First-principles data

With r2SCAN+rVV10, we obtain for the reaction SiMe3(NMe2) → C5H14NSi* + H* (by C-H scission; SiMe3(NMe2) = (dimethylamino)trimethylsilane) on clean Ru(0001) (surface cell area 1.01 nm²) (remark: not checked against measurements) a ΔE, separated reactants → adsorbed products, annealed surface of -2.25 eV.